When CH3CHCH3(ads) on TiN(100) with N/Ti termination is calculated with rev-vdW-DF2, the d_min(C–Ti), adsorbate C to surface Ti is 2.23 Å and the C-C bond length of the adsorbed species is 1.53 Å.

When CH3CHCHC adsorbed on an aluminum-terminated γ-TiAl(110) slab is calculated with rev-vdW-DF2, the d_min(C–Ti), adsorbate C to surface Ti is 2.08 Å, the d_min(C–Al), adsorbate C to surface Al is 2.08 Å, the longest C-C bond length in the adsorbate is 1.49 Å and the intra-adsorbate C–H bond length is 1.10 Å.

We ran r2SCAN+rVV10 on CF2/C54-TiSi2(001), clean surface (molecularly adsorbed at 0.64 per nm²) (remark: a lower site may have been missed; the thin slab distorts; the surface is metastable, as it has a lower form; at best metastable, as a reacted form is lower in r2SCAN+rVV10) and found that its d_min(C_ads-Ti_surf) is 2.72 Å, its d_min(F_ads-Ti_surf) is 2.37 Å, its d_min(C_ads-Si_surf) is 1.92 Å and its largest change in carbon-fluorine bond length on adsorption is 0.159 Å.

We ran rev-vdW-DF2 on the ZnEt2/Ti(0001) adsorption system with no coadsorbates (molecularly adsorbed at 0.84 per nm²) (remark: the program warned about an electronic state; at best metastable, as a reacted form is lower in r2SCAN+rVV10) and found that its d_min(C_ads-Ti_surf) is 2.08 Å.